DFT results

## gas-phase ion-pair formation e⁻ + MoCp(NO) → MoCp⁺ + NO⁻ + e⁻
PBE0-D3(BJ)//ωB97X-D3(BJ) results
remark: not checked against measurements; a ground state's spin is unsure
thermodynamic threshold (T = 0 K): 9.09 eV

## antipolar orthorhombic (Pbca) ZrO2 co-doped with 3.12 cat.% Gd and 3.12 cat.% Ta, σ = 0, single SQS configuration, Zr30GdTaO64
HSE06 on r²SCAN+rVV10 geometries results
remark: not checked against measurements
energy difference from the polar Pca2_1 phase, E − E(Pca2_1): -7.6 meV per formula unit

## otherwise hydrogen-terminated Si(110) surface, reaction SiHCl3(g) → SiHCl2* + Cl* (dissociative adsorption) at two bonded surface atoms (bare Ge and bare Ge), periodic surface cell, 1.25 nm²
transition-state theory on HSE06-D3(BJ)//r²SCAN+rVV10 results
remark: r2SCAN+rVV10 missed its lab check on barriers
log10 of the rate constant in s⁻¹ from the adsorbed state at 800 °C: 9.6
log10 of the rate constant in s⁻¹ from the adsorbed state at 1000 °C: 9.9

## Zn segregant at the Ti-terminated Ru(0001)/TiN(111) coincidence interface, Γ = 1/1.01 atoms/nm², 16:13 interface supercell, twisted by 13.9°, TiN lattice strained 0.3% and 0.3%
DFT-r2SCAN results
remark: not checked against measurements; an idealized interface, with no sites tried inside the TiN
minimum segregation energy over all sites, relative to a substitutional site in bulk Ru (negative if bound): -0.53 eV

## B at the Σ5 symmetric tilt GB in bcc Mo with boundary plane (210) and tilt axis [001], substituted for Mo, areal solute concentration 1.13 atoms/nm²
DFT-r2SCAN results
remark: the solute changed the boundary's structure
shortest B–Mo interatomic distance: 2.28 angstrom
Bader charge of the B solute: -1.11 e
change in grain boundary normal expansion with respect to the clean boundary: -0.08 angstrom

## the aqueous cleavage of the Zn-O bond of Zn(OH)(H2O)2-OIn(OH)2(H2O) (a cluster model of an oxide of In, Ga, Zn or Sn, such as IGZO or ITO) by HF, 3 further explicit waters, etchant at 1 mol/L, a path on which the metal first binds the new group
r²SCAN-D4/SMD//B3LYP-D4 results
remark: this method missed its lab check; includes the metal's uptake of water; the metal may hold too few waters; forms with a further bridge, which can be much lower, were left out
Gibbs free energy of the reactant complex relative to the separated reactants at 25 °C: -27.1 kJ mol⁻¹
ΔG‡(TS1) vs. separated reactants (Zn–F formation, 25 °C): -20.1 kJ mol⁻¹
Gibbs free energy change from the separated reactants to the bond-intact intermediate bearing a new non-water ligand on the metal center at 25 °C: -46.1 kJ mol⁻¹
free energy of the second transition state (Zn–O bond breaking) relative to the isolated reactants at 25 °C: -11.5 kJ mol⁻¹
relative free energy of the product complex (PC) at 25 °C, with the sum of the isolated reactants set to zero: -22.0 kJ mol⁻¹

## dimerized Si(100)-(2×1) surface saturated with one Cl atom per dimer atom, reaction AsH3 → AsH2* + H* (opening one of the surface's Si-Si bonds), simulation cell cross-section 1.18 nm²
r²SCAN+rVV10 results
remark: not checked against measurements
final-state energy with products adsorbed, relative to reactants at infinite separation: 0.30 eV

## gas-phase abstraction pathway from ZnCl2 + SiCl3 to ZnCl + SiCl4
ωB97X-D3(BJ) results
Hirshfeld atomic charge of zinc in product 1: 0.33 e
Si-Cl distance (new bond, second product): 2.02 angstrom
Mayer bond order of the new Si-Cl bond in the second product: 1.25
Hirshfeld charge at the Si center of the second product: 0.34 e

## gas-phase dissociative electron attachment e⁻ + ZnCl(acac) → Zn(acac)⁻ + Cl, acac: acetylacetonato
PBE0-D3(BJ)//ωB97X-D3(BJ) results
remark: not checked against measurements
thermodynamic threshold (T = 0 K): 3.24 eV

## vapor-phase conversion of PtCl2(CO) into PtHCl2I(CO) via HI oxidative addition
ωB97M-V//ωB97X-D3(BJ) results
remark: this method missed its lab check on transition metals' reaction enthalpies; a species has a lower, rearranged form
heat of reaction ΔH at 298 K: -33.7 kJ mol⁻¹
Gibbs free energy of reaction at 100 °C and 1 bar: 19.1 kJ mol⁻¹
Gibbs free energy of reaction at 200 °C and 1 bar: 33.4 kJ mol⁻¹
Gibbs free energy of reaction at 300 °C and 1 bar: 47.5 kJ mol⁻¹
Gibbs free energy of reaction at 400 °C and 1 bar: 61.5 kJ mol⁻¹

## short-circuited Ru(0001)/Hf0.5Zr0.5O2(111)/Ru(0001) capacitor with a polar Pca2_1 film, 6 cation planes thick, ordered alloy, hcp Ru strained to fit the film, abrupt single-domain model, polarization counted from cubic fluorite, with 1/2 O removed and 1/2 F added for each outermost cation at its top interface, at the top electrode
LDA on r²SCAN+rVV10 geometries results
remark: the same calculation in r2SCAN+rVV10 missed its lab check; includes any change in the interface's bonding
change in the interfacial barrier E_C − E_F on ferroelectric switching (P away from minus toward the electrode): -0.26 eV

## gas-phase dissociation InCl2(dmp)⁺ → InCl(dmp) + Cl⁺, dmp: 3-dimethylaminopropyl
ωB97M-V//ωB97X-D3(BJ) results
remark: not checked against measurements
ΔE of dissociation at 0 K: 8.87 eV